Simulation summary

formula, space group, system, functional, result
Sr-Ir-Pt-Ga compound Sr2Ir3PtGa4, "P-4m2, No. 115", "neutral Pt on the Ir site (PtIr) (4-fold site), cell size N_atoms = 30", GGA-PBEsol, density of electronic states g(E) within roughly 0.4 eV on either side of the Fermi level 0.397 states/eV per atom
Hf3CP, Cmcm, -, r²SCAN+SOC, density of electronic states g(E) within roughly 0.4 eV on either side of the Fermi level 0.346 states/eV per atom
Au-Cu-Sn compound Au2Cu2Sn, "P4/mbm, No. 127", -, HSEsol, density of electronic states g(E) within roughly 0.4 eV on either side of the Fermi level 0.226 states/eV per atom
Hf2NbVN4 (hafnium niobium vanadium nitride), "Cm, No. 8", "neutral vanadium vacancy (Vac_V), cell size N_atoms = 32", OFR2, density of electronic states g(E) within roughly 0.4 eV on either side of the Fermi level 0.262 states/eV per atom
HfFeB4 (hafnium iron boride), "Cmmm, No. 65", "S-on-B substitution (SB) (site 2 of 3), on 1 of 16 sublattice sites", HSE, density of electronic states g(E) within roughly 0.4 eV on either side of the Fermi level 0.248 states/eV per atom
Ti-Ni-Cu compound TiNi5Cu2, "I4/mmm, No. 139", "neutral Ti vacancy (VTi), cell size N_atoms = 32", r²SCAN, density of electronic states g(E) within roughly 0.4 eV on either side of the Fermi level 0.760 states/eV per atom; spin polarization ratio near the Fermi energy -36.20 %; largest on-site spin moment 0.446 Bohr magnetons
CaMg8Al4, C2/m, "neutral O interstitial, 26-atom cell", r²SCAN-L, density of electronic states g(E) within roughly 0.4 eV on either side of the Fermi level 0.361 states/eV per atom
YIn2Sc3Pd6, Immm, -, GGA-PBEsol, density of electronic states g(E) within roughly 0.4 eV on either side of the Fermi level 0.560 states/eV per atom; isotropic shear modulus μ (Hill approximation) 35.72 GPa; isotropic Young's modulus in the Voigt–Reuss–Hill (VRH) scheme 97.80 GPa; highest Gamma-point phonon wavenumber of the calculated cell 255.5 cm^-1; Poisson's ratio (Voigt–Reuss–Hill average) 0.369; aggregate compressional wave velocity VP 4.494 km/s